Compound & Space group & Case & Functional & Result & measured \\
\hline
B$_4$NPAs$_2$ & R3m & - & GFN1-xTB (tight binding) & C$_{44}$ 116.9 GPa & - \\
CsVF5 & Pmc21 & - & r2SCAN & magnetic moment 0.00 μ_B/atom & - \\
wurtzite InP & P6$_3$mc & - & LDA & C$_{13}$ 39.67 GPa; C$_{33}$ 140.5 GPa; C$_{44}$ 27.98 GPa; Voigt-Reuss-Hill Poisson ratio ν$_{VRH}$ 0.296; Vickers hardness predicted by an empirical model 5.126 GPa; aggregate compressional wave velocity V$_P$ 4.879 km s⁻¹ & InP (F-43m): Vickers hardness 530 kgf/mm², or 5.2 GPa (single crystal); InP (zincblende, F-43m): Poisson's ratio 0.37 (single crystal, 300 K, stress and strain within (111) plane, derived from measured elastic constants, ultrasound velocity), longitudinal speed of sound 5.13 km/s (300 K) \\
SiGe & Imm2 & +1% biaxial strain in the (001) plane & PBE & distance from silicon to the furthest atom in its first coordination sphere 2.462 Å; ε$_{zz}$ (z normal to the (001) plane) -0.411 % & - \\